DFT results

A neutral sulfur-on-tellurium antisite defect (next to 3 W) in S3 Te1 V1 W1 [P3m1] (36-atom simulation cell) was studied in LDA, where its density of states N(E) averaged over approximately EF ± 0.4 eV equals 0.381 states/eV per atom, its spin polarization ratio near the Fermi energy equals -18.44 %, its net spin magnetic moment per cell equals 4.209 μ_B and its largest on-site spin moment equals 0.641 μ_B.